crystal  system  functional  remark  result
gaseous TaH2(CH3CH2O)Cp2  -  ωB97X-D3(BJ)  -  dipole moment 2.60 D
gaseous Ir(thd)3  from the crystal with space group C2/c, 4 formula units per primitive cell, hypothetical packing copied from the Sc analogue, an ordered model of a disordered crystal  rev-vdW-DF2  -  dipole moment 0.01 D; mean Ir-O bond length 2.009 Å
gaseous Co(C12H15Si)(cod) (C12H15Si has SMILES C[Si](C)(C)[c-]1ccc2ccccc21)  from the crystal with space group Pbca, 8 formula units per primitive cell  rev-vdW-DF2  -  dipole moment 0.46 D; mean Co-C bond length 2.072 Å
gaseous AlC7H23N2Si2, the monomer of Al2(hmds)2(Me)2(NH2)2  of the crystal in space group P21/c, Z = 2 (primitive cell), hypothetical packing adopted from the Ga analogue  rev-vdW-DF2  -  dipole moment 0.49 D; lowest harmonic wavenumber 28 cm-1
gaseous BCl2PH2  -  ωB97X-D3(BJ)  -  dipole moment 1.02 D
gaseous Ru(CH2CHCH2)(NH2NH)(cod)  cod: 1,5-cyclooctadiene  ωB97X-D3(BJ)  -  dipole moment 2.43 D
gaseous W((CH3)3CN)2(N(CH3)2)I  -  ωB97X-D3(BJ)  -  dipole moment 3.73 D
gaseous Ta(CH3O)3Br2  -  ωB97X-D3(BJ)  -  dipole moment 2.07 D
gaseous AlH(CH3CH2O)(CH3)  -  ωB97X-D3(BJ)  -  dipole moment 0.28 D
gaseous Y(bipy)(C6H9O2)3 (C6H9O2 has SMILES CCC(=O)C=C(C)[O-])  of the crystal in space group P21/c, Z = 4 (primitive cell), hypothetical packing adopted from the Er analogue  rev-vdW-DF2  -  dipole moment 6.19 D; mean Y-O bond length 2.312 Å; mean Y-N bond length 2.581 Å
gaseous ScPhCl2  name: dichloro(phenyl)scandium  ωB97M-V without VV10//ωB97X-D3(BJ)  -  dipole moment 3.78 D
gaseous Al2(C9H14N2)2(Me)2 (C9H14N2 has SMILES CC(C)(C)[N-]Cc1ccc[n-]1)  from the solid, SG P21/c, 4 formula units in the primitive cell  rev-vdW-DF2  -  dipole moment 1.21 D; mean Al-N bond length 1.944 Å; mean Al-C bond length 1.961 Å
gaseous Pt(cod)(C4F9)2 (C4F9 has SMILES F[C-](F)C(F)(F)C(F)(F)C(F)(F)F)  from the crystal with space group P-1, 4 formula units per primitive cell  rev-vdW-DF2  -  dipole moment 9.52 D; mean Pt-C bond length 2.213 Å
gaseous Al(CH3)(NH2)2  -  ωB97X-D3(BJ)  -  dipole moment 0.48 D
gaseous In(SiHClF)F2  -  ωB97X-D3(BJ)  -  dipole moment 3.82 D
gaseous Cr(C6H5Cl)(CO)3 (C6H5Cl has SMILES Clc1ccccc1)  from the crystalline phase in P212121 with Z<sub>prim</sub> = 4  rev-vdW-DF2  -  dipole moment 5.39 D; mean Cr-C bond length 2.084 Å
gaseous BBr(CH2CH3)2  -  ωB97X-D3(BJ)  -  dipole moment 1.91 D
gaseous Rh(CH3C(O)O)F5  -  ωB97X-D3(BJ)  -  dipole moment 7.93 D
gaseous Ru(tmm)Cl2(CO)2  tmm: trimethylenemethane  ωB97X-D3(BJ)  a species has a lower, rearranged form  dipole moment 3.94 D
gaseous Ba(diglyme)2(C2H12B2N)2 (C2H12B2N has SMILES [BH3-][N+]([BH3-])(C)C)  from the solid, SG P21/c, 4 formula units in the primitive cell  rev-vdW-DF2  -  dipole moment 1.28 D; mean Ba-O bond length 2.973 Å; mean Ba-B bond length 3.313 Å
gaseous CrO(NH2NH)(OH)Cl2  -  ωB97X-D3(BJ)  spin-contaminated; hybrids probably favor this open-shell state too much  dipole moment 7.43 D
gaseous Al(N(CH3)2)2(NH2NH)  -  ωB97X-D3(BJ)  -  dipole moment 2.79 D
gaseous SiHCl(CH2CH3)2  -  ωB97X-D3(BJ)  -  dipole moment 2.16 D
gaseous Ta(CH3)2I3  -  ωB97X-D3(BJ)  -  dipole moment 0.74 D
gaseous Hf(NH2)4  -  ωB97X-D3(BJ)  -  dipole moment 0.00 D
gaseous WO(CH3O)3Cl  -  ωB97X-D3(BJ)  -  dipole moment 2.35 D
gaseous MoO2(CH3CH(CH3)O)F  -  ωB97X-D3(BJ)  -  dipole moment 4.17 D
gaseous Sc(OH)2Cl  -  ωB97X-D3(BJ)  -  dipole moment 3.71 D
gaseous IrH(acac)(SH)(CO)2  acac: acetylacetonate  ωB97X-D3(BJ)  -  dipole moment 3.90 D
gaseous Mn(SiH3)(CO)4  name: tetracarbonyl(silyl)manganese  ωB97M-V without VV10//ωB97X-D3(BJ)  -  dipole moment 1.94 D
gaseous IrHCp(OH)  -  ωB97X-D3(BJ)  -  dipole moment 3.15 D
gaseous TaH3(CH3O)2  -  ωB97X-D3(BJ)  -  dipole moment 4.56 D